With HSE06, we obtain for an N dangling bond (backed by two Si) with Se in place of the N near the interface of SiO2 on Si3N4 (within non-crystalline Si3N4, 6.0 Å from interface no. 2) (remark: one site in one model; shallow levels aren't counted) an equilibrium trap charge state with EF at Ev of a-Si3N4 of 2 e and a stable charge q with the Fermi energy at the amorphous Si3N4 conduction-band edge of 0.00 e.